Calculated properties

Task: estimate the LDA result for GaInO₃ [Pna2₁, no. 33].
Answer: binding energy of a hydrogen-like donor 8.7 meV, orbital radius of a hydrogen-like donor 44.0 Å and static permittivity that screens a point charge 19.0